Simulation summary

crystal & space group & system & theory & remark & result \\
\hline
AlB3P2As2 & P3m1 & neutral As vacancy (4-fold site), 32-atom cell & r²SCAN+D4 & - & density of states within about 0.4 eV of the Fermi level 0.158 states/eV per atom \\
Na4AgI5 & R-3m & neutral I vacancy (site 1 of 3), 30-atom cell & DFT (PBEsol) & doubtful: the moment doesn't fit the electron count, so bands are partly filled on this k-mesh & net spin moment of the cell 0.875 μB; largest spin moment on one atom 0.029 μB \\
cubic AlFeMnW & F$\bar{4}$3m & (110) facet, 4.1 Å thick film & DFT (PBEsol) & - & magnetic moment 0.50 μB per atom \\
hexagonal Zr$_8$Sc & P6/mmm & (10$\bar{1}$0) facet, 22.3 Å thick film & r²SCAN+SOC & - & work function 4.20 eV \\
monoclinic RhInBr$_6$ & C2 & freestanding sheet, 1L nanosheet & vdW-DF-cx & - & cleavage energy 0.24 J/m² \\
trigonal RhRu$_4$ & P$\bar{3}$m1 & (0001) facet, 21.3 Å thick film & r2SCAN meta-GGA & - & mean distance to the nearest neighbour 2.628 Å; distance between the film's outermost nuclei 19.12 Å; shortest distance between two atoms 2.610 Å \\
orthorhombic Pd$_2$LaGeSb & Cmme & Pb at the Ge position, 1 out of 6 & r2SCAN meta-GGA & - & substitution energy 0.81 eV \\
monoclinic Zr$_4$BN$_2$ & P2$_1$/m & As at the N position, 1 out of 8 & DFT (PBEsol) & doubtful: it relaxed to a cell whose proportions differ from the given one's by over 8% & density of states within about 0.4 eV of the Fermi level 0.453 states/eV per atom \\
orthorhombic MoV & Pmmn & (010) facet, 13.0 Å thick film & r2SCAN meta-GGA & - & mean distance to the nearest neighbour 2.589 Å; distance between the film's outermost nuclei 10.86 Å; shortest distance between two atoms 2.550 Å \\
Sc4PdCu2Ga & R-3m & (10-10) surface, 5.3 Å film & GAM & - & work function 3.31 eV \\
Nb3VN4 & P3m1 & neutral N vacancy (site 3 of 4), 32-atom cell, from the pure elements & r²SCAN+SOC & - & formation energy 2.62 eV \\
monoclinic Al$_2$Zn$_3$Ag$_2$ & C2/m & neutral interstitial B atom, 28-atom cell, μ$_i$ = μ$_i$(pure element) & DFT (PBEsol) & - & formation energy 1.59 eV \\
PbCd3S4 & Pm & neutral Cd-on-Pb antisite, 32-atom cell, from the pure elements & HSE06 hybrid DFT & doubtful: it includes the strain energy of another functional's geometry & formation energy -0.89 eV \\
LiSbF6 & R-3 & (10-10) surface, 4.5 Å film & DFT-LDA & - & ionization energy 7.35 eV \\
cubic U$_3$BaK$_4$O$_{12}$ & Im$\bar{3}$m & N at the O position (next to 2 U), 1 out of 24 & DFT (PBEsol) & - & net spin moment of the cell 1 μB; largest spin moment on one atom 0.545 μB \\
trigonal scandium(III) selenide & P$\bar{3}$1c & neutral Sc monovacancy (site 2 of 3), selenium-rich, 40 atoms/cell & DFT (PBEsol) & - & formation energy 2.12 eV \\
AlZnCa & - & (100)-cut slab, thickness t ≈ 9 Å (ordered-cell indices) & BEEF-vdW & - & density of states within about 0.2 eV of the Fermi level 0.642 states/eV per atom \\
tetragonal AlZn$_4$Ti$_5$ & P4/mmm & - & DFT (PBEsol) & - & density of states within about 0.2 eV of the Fermi level 1.011 states/eV per atom; spin polarisation near the Fermi level -4.53 %; largest spin moment on one atom 0.179 μB \\
monoclinic Sn$_8$Cu$_7$Au & P2/m & neutral Cu monovacancy (site 2 of 5), 32-atom cell, μ$_i$ = μ$_i$(pure element) & DFT (PBEsol) & - & formation energy 0.42 eV \\
monoclinic W$_3$Ta$_4$ & Cm & (010) facet, 8.0 Å thick film & DFT (PBEsol) & - & density of states within about 0.2 eV of the Fermi level 0.899 states/eV per atom \\
monoclinic CaRb$_2$Br$_4$ & C2/m & (110) facet, 8.2 Å thick film & HLE17 & - & electron affinity 2.35 eV \\
Ga4BAs4Sb & R3m & (11-20) surface, 5.9 Å film & r2SCAN meta-GGA & - & electron affinity 4.50 eV \\
rhombohedral PbMgSe$_2$ & R3m & (11$\bar{2}$0) facet, 8.0 Å thick film & DFT (PBEsol) & - & electron affinity 3.17 eV \\
Rb2TeBr4I2 & I4/m & neutral Te vacancy, 36-atom cell, from the pure elements & DFT (PBEsol) & - & formation energy 2.05 eV \\